m-zirconium(IV) oxide, complex formed by a La-for-Zr substitution and a Ta-for-Zr substitution, charge 0
functional: r²SCAN
Bader charge of Zr (one atom 4.5 Å from the defect's centre): 2.66 e
Bader charge of Zr (one atom 4.7 Å from the defect's centre): 2.65 e